Ti2AlN (P63/mmc), -1% uniaxial strain along [1-100] | r²SCAN | lattice constant c 13.64 Å | density 4.371 g/cm³ | mean distance to the nearest neighbour 2.255 Å | shortest distance from Ti to its first shell of neighbours 2.066 Å | longest distance from Ti to its first shell of neighbours 2.077 Å | mean transverse strain 0.200 % [measured: unstrained Ti2AlN (P63/mmc): a = 2.99, c = 13.61 Å; unstrained Ti2AlN (hexagonal H phase, P63/mmc): density 4.29 g/cm³ (calculated from lattice parameters)]